compound; symmetry; theory; calculated smallest direct gap [eV]
Ba2MgS2I2; I4/mmm; PBEsol; 2.609